[r2SCAN] amorphous Ga-Zn-O with Ga:Zn = 2:1, O atom (bonded to 2 Ga and 1 Zn; 2.54 Å from the defect) at an O vacancy with one H 3.5 Å away (charge -1; as H on metal; the missing O was bonded to 2 Ga and 1 Zn; the metals nearest to the vacant site are Ga at 1.3 Å, Ga at 1.8 Å, Zn at 2.1 Å, Ga at 3.2 Å and Ga at 3.5 Å) (remark: such values missed their lab check; a learned potential made the glass; metals trap two of the electrons): ¹⁷O C_Q = 4.22 MHz, asymmetry parameter η of the electric field gradient tensor = 0.69
[HSE06 on r²SCAN geometries] amorphous In-Zn-O with In:Zn = 1:2, O atom (bonded to 2 In and 2 Zn at 1.94 to 2.20 Å), defect-free, quenched sample 3 (remark: such values missed their lab check; a learned potential made the glass): ¹⁷O C_Q = -1.73 MHz
[r2SCAN] amorphous In-Ga oxide (In:Ga = 1:2), O atom (bonded to 1 In and 3 Ga; 2.62 Å from the defect) at interstitial H (charge +1; as a hydroxyl; nearest metals Ga at 2.3 Å, In at 2.4 Å, In at 2.6 Å, Ga at 2.7 Å and In at 2.9 Å) (remark: such values missed their lab check; a learned potential made the glass): ¹⁷O C_Q = 2.05 MHz, asymmetry parameter η of the electric field gradient tensor = 0.26
[LAK on r²SCAN geometries] amorphous In-Ga-O with In:Ga = 2:1, O atom (bonded to 2 In and 2 Ga; to 1 In and 2 Ga without the defect; 2.58 Å from the defect) at an O vacancy with one H 2.6 Å away (charge -1; as H on metal; the missing O was bonded to 3 In and 1 Ga; the metals nearest to the vacant site are In at 1.7 Å, Ga at 2.2 Å, In at 2.2 Å, Ga at 2.5 Å and Ga at 3.5 Å) (remark: such values missed their lab check; a learned potential made the glass; metals trap two of the electrons, and in HSE06 such forms are almost never as stable as charge +1; the sign means little, as η is near 1): ¹⁷O C_Q = 2.38 MHz
[HSE06 on r²SCAN geometries] amorphous In-Ga-Zn-O (In:Ga:Zn = 2:1:3), O atom (bonded to 1 In, 1 Ga and 1 Zn at 1.92 to 2.13 Å), defect-free, quenched sample 5 (remark: such values missed their lab check; a learned potential made the glass): ¹⁷O C_Q = 4.48 MHz
[HSE06 on r²SCAN geometries] amorphous In-Zn-O with In:Zn = 1:3, O atom (bonded to 1 In and 3 Zn; 2.85 Å from the defect) at an O vacancy holding one H (charge -1; as H on metal; the missing O was bonded to 1 In and 3 Zn; nearest metals Zn at 1.9 Å, Zn at 2.1 Å, Zn at 2.1 Å, In at 2.2 Å and Zn at 3.1 Å) (remark: such values missed their lab check; a learned potential made the glass; it may ionize in a larger cell; metals trap two of the electrons, and in HSE06 such forms are almost never as stable as charge +1): ¹⁷O C_Q = 2.74 MHz
[r2SCAN] amorphous In-Ga-Zn-O (In:Ga:Zn = 1:2:1), O atom (bonded to 1 Ga and 2 Zn; to 1 In, 1 Ga and 1 Zn without the defect; 2.83 Å from the defect) at interstitial H (charge -1; as a hydroxyl; nearest metals Zn at 2.3 Å, Zn at 2.4 Å, Ga at 2.6 Å, Zn at 2.8 Å and Ga at 3.1 Å) (remark: such values missed their lab check; a learned potential made the glass; metals trap two of the electrons, and in HSE06 such forms are almost never as stable as charge +1): ¹⁷O C_Q = 5.40 MHz, asymmetry parameter η of the electric field gradient tensor = 0.21
[HSE06 on r²SCAN geometries] amorphous Ga-Zn-O with Ga:Zn = 1:5, O atom (bonded to 4 Zn; 3.11 Å from the defect) at interstitial H (charge -1; as a hydroxyl; nearest metals Zn at 2.4 Å, Zn at 2.4 Å, Zn at 2.5 Å, Ga at 2.6 Å and Zn at 2.8 Å) (remark: such values missed their lab check; a learned potential made the glass; metals trap two of the electrons, and in HSE06 such forms are almost never as stable as charge +1): ¹⁷O C_Q = 2.69 MHz
[HSE06 on r²SCAN geometries] amorphous In-Ga-Zn oxide (In:Ga:Zn = 4:1:1), O atom (bonded to 4 In at 2.06 to 2.32 Å), defect-free, quenched sample 5 (remark: such values missed their lab check; a learned potential made the glass; the sign means little, as η is near 1): ¹⁷O C_Q = 2.12 MHz
[LAK on r²SCAN geometries] amorphous Ga2O3, O atom (bonded to 3 Ga; 3.18 Å from the defect) at an O vacancy with one H 2.9 Å away (charge -1; as H on metal; the missing O was bonded to 3 Ga; the metals nearest to the vacant site are Ga at 1.3 Å, Ga at 1.6 Å, Ga at 2.6 Å, Ga at 3.5 Å and Ga at 3.5 Å) (remark: such values missed their lab check; a learned potential made the glass; metals trap two of the electrons; the sign means little, as η is near 1): ¹⁷O C_Q = -4.79 MHz
[r2SCAN] amorphous In-Zn-O with In:Zn = 2:1, O atom (bonded to 3 In at 2.08 to 2.13 Å), defect-free, quenched sample 8 (remark: such values missed their lab check; a learned potential made the glass): ¹⁷O C_Q = 3.49 MHz, asymmetry parameter η of the electric field gradient tensor = 0.55
[LAK on r²SCAN geometries] glassy In₂O₃, O atom (bonded to 3 In; 3.31 Å from the defect) (the higher in coupling of 2 such) at interstitial H (charge +1; as a hydroxyl; nearest metals In at 2.7 Å, In at 2.7 Å, In at 2.7 Å, In at 3.2 Å and In at 3.8 Å) (remark: such values missed their lab check; a learned potential made the glass; the structure isn't a minimum in HSE06): ¹⁷O C_Q = 4.59 MHz
[LAK on r²SCAN geometries] amorphous Ga-Zn-O with Ga:Zn = 1:1, O atom (bonded to 2 Ga and 1 Zn; 3.58 Å from the defect) at an O vacancy with one H 2.4 Å away (charge -1; as H on metal; the missing O was bonded to 1 Ga and 2 Zn; the metals nearest to the vacant site are Ga at 1.4 Å, Zn at 1.6 Å, Zn at 1.7 Å, Ga at 3.3 Å and Ga at 3.4 Å) (remark: such values missed their lab check; a learned potential made the glass; metals trap two of the electrons): ¹⁷O C_Q = 3.96 MHz
[HSE06 on r²SCAN geometries] amorphous In-Ga-Zn oxide (In:Ga:Zn = 1:4:1), O atom (bonded to 3 Ga; 2.67 Å from the defect) at an O vacancy (charge 0; the missing O was bonded to 3 Ga; nearest metals Ga at 1.5 Å, Ga at 1.6 Å, Ga at 2.6 Å, Ga at 3.5 Å and Zn at 3.5 Å) (remark: such values missed their lab check; a learned potential made the glass): ¹⁷O C_Q = 6.68 MHz
[r2SCAN] amorphous In-Ga oxide (In:Ga = 1:5), O atom (bonded to 1 In and 2 Ga; 3.97 Å from the defect) at interstitial H (charge +1; as a hydroxyl; nearest metals Ga at 2.4 Å, Ga at 2.5 Å, In at 2.5 Å, Ga at 2.7 Å and Ga at 3.3 Å) (remark: such values missed their lab check; a learned potential made the glass): ¹⁷O C_Q = 6.02 MHz, asymmetry parameter η of the electric field gradient tensor = 0.31
[r2SCAN] amorphous In-Ga-Zn-O (In:Ga:Zn = 3:2:1), O atom (bonded to 1 In and 2 Ga; 2.64 Å from the defect) at an O vacancy with one H 2.4 Å away (charge -1; as H on metal; the missing O was bonded to 1 In, 1 Ga and 2 Zn; the metals nearest to the vacant site are In at 1.7 Å, In at 1.9 Å, Ga at 2.5 Å, In at 2.5 Å and In at 3.4 Å) (remark: such values missed their lab check; a learned potential made the glass; it may ionize in a larger cell; metals trap two of the electrons, and in HSE06 such forms are almost never as stable as charge +1): ¹⁷O C_Q = -5.93 MHz, asymmetry parameter η of the electric field gradient tensor = 0.80
[r2SCAN] amorphous In-Ga-Zn-O (In:Ga:Zn = 10:1:1), O atom (bonded to 2 In and 1 Ga at 1.82 to 2.14 Å), defect-free, quenched sample 5 (remark: such values missed their lab check; a learned potential made the glass): ¹⁷O C_Q = 3.42 MHz, asymmetry parameter η of the electric field gradient tensor = 0.51
[HSE06 on r²SCAN geometries] amorphous In-Zn-O with In:Zn = 1:1, O atom (bonded to 1 In and 3 Zn; 3.93 Å from the defect) at interstitial H (charge -1; as a hydroxyl; nearest metals Zn at 2.5 Å, Zn at 2.5 Å, In at 2.6 Å, In at 2.9 Å and In at 3.1 Å) (remark: such values missed their lab check; a learned potential made the glass; it may ionize in a larger cell; metals trap two of the electrons, and in HSE06 such forms are almost never as stable as charge +1; includes a lasting rearrangement of the glass): ¹⁷O C_Q = -0.79 MHz
[HSE06 on r²SCAN geometries] amorphous In-Ga-Zn-O (In:Ga:Zn = 1:3:2), O atom (bonded to 1 In and 2 Ga; 2.94 Å from the defect) (the lower in coupling of 2 such) at interstitial H (charge -1; as H on metal; nearest metals Ga at 1.8 Å, In at 1.9 Å, Ga at 3.1 Å, Ga at 3.3 Å and Ga at 3.3 Å) (remark: such values missed their lab check; a learned potential made the glass; usually not the lowest form at this charge; includes a lasting rearrangement of the glass): ¹⁷O C_Q = 5.42 MHz
[LAK on r²SCAN geometries] amorphous In-Ga-Zn-O (In:Ga:Zn = 2:3:1), O atom (bonded to 2 In, 1 Ga and 1 Zn; 3.32 Å from the defect) at an O vacancy (charge +2; the missing O was bonded to 1 In, 2 Ga and 1 Zn; nearest metals In at 2.0 Å, Ga at 2.0 Å, Zn at 2.2 Å, Ga at 2.4 Å and Ga at 3.4 Å) (remark: such values missed their lab check; a learned potential made the glass; includes a lasting rearrangement of the glass; the sign means little, as η is near 1): ¹⁷O C_Q = -1.91 MHz
[r2SCAN] amorphous In-Ga-O with In:Ga = 1:1, O atom (bonded to 1 In and 2 Ga; 2.58 Å from the defect) at an O vacancy holding two H (charge +2; as one H on metal and a hydroxyl; the missing O was bonded to 3 Ga; nearest metals Ga at 1.9 Å, Ga at 2.0 Å, Ga at 2.4 Å, In at 3.3 Å and Ga at 3.3 Å) (remark: such values missed their lab check; a learned potential made the glass): ¹⁷O C_Q = 5.91 MHz, asymmetry parameter η of the electric field gradient tensor = 0.41
[LAK on r²SCAN geometries] amorphous Ga-Zn-O with Ga:Zn = 5:1, O atom (bonded to 3 Ga; 3.27 Å from the defect) at an O vacancy with one H 2.1 Å away (charge -1; as H on metal; the missing O was bonded to 3 Ga; the metals nearest to the vacant site are Ga at 1.5 Å, Ga at 1.6 Å, Ga at 2.1 Å, Ga at 3.2 Å and Zn at 3.3 Å) (remark: such values missed their lab check; a learned potential made the glass; metals trap two of the electrons): ¹⁷O C_Q = 4.12 MHz
[HSE06 on r²SCAN geometries] amorphous Ga-Zn-O with Ga:Zn = 1:2, O atom (bonded to 4 Zn at 1.87 to 2.16 Å), defect-free, quenched sample 4 (remark: such values missed their lab check; a learned potential made the glass): ¹⁷O C_Q = 2.01 MHz
[HSE06 on r²SCAN geometries] amorphous In-Ga-Zn oxide (In:Ga:Zn = 2:1:2), O atom (bonded to 1 In, 1 Ga and 1 Zn; 3.73 Å from the defect) at interstitial H (charge -1; as H on metal; nearest metals Zn at 1.7 Å, Zn at 1.8 Å, In at 3.0 Å, Ga at 3.0 Å and In at 3.2 Å) (remark: such values missed their lab check; a learned potential made the glass; usually not the lowest form at this charge): ¹⁷O C_Q = 3.95 MHz